[r2SCAN] SrV2O4 [Pmmn]: calculated VBM–CBM gap = 0.59 eV
[HSE06] marcasite-type nickel diselenide [#58]: calculated VBM–CBM gap = 1.57 eV